Simulation summary

SevenNet-l3i5+D3(BJ) (machine-learned potential) gives SiGe3O8 [Cc, monoclinic] a formation energy of -1.91 eV per atom. DFT (r2SCAN) predicts that Bi2CaO4 [C2/m, monoclinic] has a formation energy of -1.85 eV per atom. DFT (PBEsol) gives AuHfN [R-3m, rhombohedral] a formation energy of -1.10 eV per atom. DFT (PBEsol) gives ZnYSbO [P4/nmm, tetragonal] a formation energy of -1.73 eV per atom. rMS-RPBEl predicts that In2AgSc3 [P4/mmm, tetragonal] (remark: doubtful: it includes the strain energy of another functional's geometry) has a formation energy of -0.46 eV per atom. hybrid DFT (HSE06) predicts that Rb2BaCd2S4 [C2/m] has a formation energy of -1.26 eV per atom. SevenNet-0 (machine-learned potential) gives Mg7In2 [P-31m] a formation energy of -0.04 eV per atom. hybrid DFT (HSE06) gives Zr5ScN6 [C2/m, monoclinic] (remark: doubtful: it includes the strain energy of another functional's geometry) a formation energy of -1.91 eV per atom.